{"formula": "HfB2", "sg": "P6/mmm", "case": "dissolved Ir, rich limits set by the pure elements or spontaneous vacancies, ignoring other compounds", "xc": "optB86b-vdW on r2SCAN geometries", "remark": "the same calculation in r2SCAN missed its lab check; may not be converged with the cell's size; this route is in doubt", "equilibrium activation energy of diffusion by Hf vacancies, from its most stable site (Hf-rich) [eV]": 11.33, "equilibrium activation energy of diffusion by Hf vacancies, from its most stable site (B-rich) [eV]": 6.02}
{"formula": "HfC (hafnium carbide)", "sg": "Fm3̄m", "case": "Au solute, chemical-potential range limited by precipitation of the pure elements or by vacancies forming spontaneously, without other compounds as competing phases", "xc": "RPBE on r2SCAN geometries", "remark": "the same calculation in r2SCAN missed its lab check; this route is in doubt", "equilibrium activation energy of diffusion by Hf vacancies, from its most stable site (Hf-rich) [eV]": 11.84, "equilibrium activation energy of diffusion by Hf vacancies, from its most stable site (C-rich) [eV]": 8.48}